Task: estimate the r²SCAN result for Cr2W4NbZrN4 (space group I4mm) (+1.2% uniaxial strain along [001]) (remark: doubtful).
Answer: elastic strain energy 2.161 meV per atom

Task: estimate the HSE result for Ga3AlBAs5 (space group R3m).
Answer: effective mass of electrons 0.12 m_e

Task: estimate the PET-MAD-S 1.6 (machine-learned potential) result for Pb2SrCaSe4 (space group P2/m) (remark: without LO-TO splitting).
Answer: highest phonon wavenumber at q = 0 (without LO–TO splitting) 182 cm^-1

Q: What does GGA-PBEsol give for Mn4FePtNi4 (space group P4mm)?
A: The elastic modulus C13 is 157.2 GPa, the elastic modulus C33 is 172.9 GPa, the elastic modulus C44 is 120.8 GPa, the highest spin moment of any atom is 3.440 μB, the Poisson's ratio (Hill) is 0.360 and the longitudinal sound speed in the polycrystalline material is 5.007 km/s.

Q: What does HSE give for BaCaAg2As2 (space group P-3m1) (-1.5% uniaxial strain along [11-20])?
A: The lattice parameter a is 4.560 angstrom, the lattice parameter c is 8.365 angstrom, the crystal density is 6.050 g/cc, the nearest-neighbor distance averaged over all atoms is 2.845 angstrom, the smallest first-neighbour distance of arsenic is 2.619 angstrom and the maximum first-shell As–neighbour separation r_max is 2.635 angstrom.

Task: estimate the GGA-PBEsol result for CuAg2Co (space group P4/mmm) (on the lattice of CoPt2Cu) (remark: doubtful).
Answer: mean magnitude of the group velocity on the Fermi surface 2.887 10⁵ m/s

Task: estimate the GGA-PBEsol result for Mn3Sr2Sb2O2 (space group I4/mmm) (spins alternating (100) planes).
Answer: volume 18.4 A^3/atom

Task: estimate the rVV10 result for C8H7Cl4N2O2 (space group P2_1/m).
Answer: lowest optical phonon frequency at Γ (imaginary shown as negative) 26.91 cm^-1